Within GGA-PBEsol, Pb2ZrTiO6 (P4/mmm) (at 2.5 GPa) is found to have a cell parameter a of 4.030 angstrom, a lattice constant c of 7.984 angstrom, a calculated density of 8.319 g/cm³, a mean nearest-neighbor separation of 2.131 angstrom, a d_min(Ti–first shell) of 1.903 angstrom and a maximum first-shell Ti–neighbour separation r_max of 2.015 angstrom.

Within GGA-PBEsol, Be₂TiScSi₂ (P3̄m1) (at 4 GPa) is found to have a cell parameter a of 3.751 angstrom, a lattice constant c of 6.325 angstrom, a calculated density of 3.599 g/cm³ and a mean nearest-neighbor separation of 2.331 angstrom.

TaNbW2S8 (Pmm2) was studied in PBE+D3(BJ), where its cell parameter a equals 3.224 angstrom, its b-axis length equals 12.01 angstrom, its lattice constant c equals 5.590 angstrom, its calculated density equals 6.888 g/cm³ and its mean nearest-neighbor separation equals 2.433 angstrom.

Within r²SCAN, HfSnSe₄ (P4/mmm) is found to have a cell parameter a of 4.633 angstrom, a lattice constant c of 6.902 angstrom, a calculated density of 6.873 g/cm³, a mean nearest-neighbor separation of 2.829 angstrom, a d_min(Sn–first shell) of 2.984 angstrom and a maximum first-shell Sn–neighbour separation r_max of 2.984 angstrom.